First-principles data

Within hybrid DFT (HSE06), a Zr<sub>2</sub>TiN(010) slab in Immm, No. 71 (4.1 Å film) is found to have a work function of 3.1 eV.
a Sc<sub>3</sub>HfSn<sub>2</sub>C<sub>2</sub>(11-20) slab in P3m1, No. 156 (5.0 Å film) was studied in hybrid DFT (HSE06), where its work function equals 3.2 eV.
Within DFT-PBEsol, a Mg<sub>3</sub>ZrAu<sub>2</sub>(110) slab in Pmc2<sub>1</sub>, No. 26 (8.1 Å film) is found to have a work function of 3.7 eV.
a Hf<sub>2</sub>Ir(001) slab in I4/mmm, No. 139 (5.2 Å film) was studied in DFT (r2SCAN) (remark: doubtful), where its work function equals 3.8 eV.
The (11-20) surface of Mo2CoNiSi2 in R3m (5.8 Å film) was studied in DFT-PBEsol, where its work function equals 4.7 eV.
Within hybrid DFT (HSE06), a EuHg(110) slab in Pm-3m, No. 221 (5.4 Å film) is found to have a work function of 2.9 eV.
a W<sub>3</sub>Al<sub>8</sub>(100) slab in C2/m, No. 12 (8.9 Å film) was studied in DFT-PBEsol, where its work function equals 4.2 eV.
Within DFT-PBEsol, a BaScSn(100) slab in P4/nmm, No. 129 (7.4 Å film) is found to have a work function of 3.1 eV.
Within HISS, a HfTi<sub>2</sub>Se(110) slab in Cmcm, No. 63 (9.9 Å film) is found to have a work function of 3.2 eV.
Within r2SCAN+SOC, the (10-10) surface of VMoSi in P-62m (11.5 Å film) is found to have a work function of 4.6 eV.
a TaSi<sub>2</sub>C<sub>3</sub>(100) slab in I-4m2, No. 119 (9.5 Å film) was studied in DFT (r2SCAN), where its work function equals 4.3 eV.
Within N12, an IrRh<sub>4</sub>(10-11) slab in R-3m, No. 166 (6.9 Å film) is found to have a work function of 4.6 eV.
Within HSE12s, an YZrCo<sub>2</sub>(110) slab in P4/mmm, No. 123 (6.8 Å film) (remark: doubtful) is found to have a work function of 3.6 eV.
Within r2SCAN+SOC, a Zr<sub>6</sub>CuTe<sub>2</sub>(10-10) slab in P-62m, No. 189 (19.7 Å film) is found to have a work function of 3.6 eV.
The (001) surface of Pd2In in Pnma (16.5 Å film) was studied in HSE12s, where its work function equals 4.4 eV.
Within DFT (r2SCAN), a Ti<sub>4</sub>PtZn(110) slab in P4/mmm, No. 123 (8.8 Å film) is found to have a work function of 4.2 eV.
Within hybrid DFT (HSE06), a Fe<sub>3</sub>Si<sub>4</sub>(001) slab in C2/m, No. 12 (8.9 Å film) (remark: doubtful) is found to have a work function of 4.3 eV.
a SrNiCu<sub>2</sub>(10-10) slab in R-3m, No. 166 (4.7 Å film) was studied in hybrid DFT (HSE06), where its work function equals 3.0 eV.
Within DFT (r2SCAN), a (10-10) film of WCr<sub>2</sub> (about 8 Å thick, with V for the outermost Cr) is found to have a work function of 4.4 eV.
Within mBEEF, a BaSrPd<sub>2</sub>P<sub>2</sub>(11-20) slab in P-3m1, No. 164 (8.3 Å film) is found to have a work function of 3.4 eV.
Within DFT (r2SCAN), a Cu<sub>2</sub>AsSe<sub>2</sub>S(010) slab in Cmc2<sub>1</sub>, No. 36 (11.0 Å film) is found to have a work function of 5.6 eV.
a Pt<sub>4</sub>AgCu<sub>5</sub>(101) slab in P4/mmm, No. 123 (10.8 Å film) was studied in DFT (r2SCAN), where its work function equals 4.9 eV.
a Mg<sub>3</sub>Sc<sub>3</sub>Pd<sub>2</sub>Au(10-10) slab in P-62m, No. 189 (18.7 Å film) was studied in DFT (r2SCAN), where its work function equals 3.4 eV.
a Sc<sub>6</sub>Ir<sub>5</sub>Pt(010) slab in Cmmm, No. 65 (13.3 Å film) was studied in DFT (r2SCAN), where its work function equals 4.0 eV.
A (010) film of Ca<sub>2</sub>PdAu (about 9 Å thick (on the ordered crystal's own axes), with Zn for the outermost Au) was studied in DFT (r2SCAN), where its work function equals 3.1 eV.
Within hybrid DFT (HSE06), the (100) surface of B19 TiPd in Pmma (6.8 Å film) is found to have a work function of 4.0 eV.
Within r2SCAN+D3(BJ)+SOC, a MgYCu<sub>2</sub>(110) slab in Fm-3m, No. 225 (11.6 Å film) is found to have a work function of 3.3 eV.
a ZrAu<sub>2</sub>Al<sub>2</sub>(100) slab in P4/nmm, No. 129 (6.1 Å film) was studied in r2SCAN+SOC, where its work function equals 4.4 eV.
The (001) surface of Ca4Ir in I41/amd (6.1 Å film) was studied in DFT (r2SCAN), where its work function equals 3.0 eV.
Within hybrid DFT (HSE06), an YAgSi(100) slab in Pnma, No. 62 (14.1 Å film) is found to have a work function of 2.1 eV.
a Ca<sub>3</sub>PdIn<sub>3</sub>Sn<sub>2</sub>(10-10) slab in P-62m, No. 189 (19.6 Å film) was studied in DFT (r2SCAN), where its work function equals 3.5 eV.
The (10-10) surface of Ta4W2Mo3 in P-3m1 (7.8 Å film) was studied in hybrid DFT (HSE06), where its work function equals 4.0 eV.